{"formula": "BaTe2O6", "sg": "Cmcm, orthorhombic", "case": "Cl substituting for O (Cl_O), site 4c at 0 0.73 0.25", "xc": "HSE06", "(+1/-1) level relative to the valence band maximum [eV]": 2.59, "(+1/-1) level's depth below the conduction band minimum [eV]": 0.74}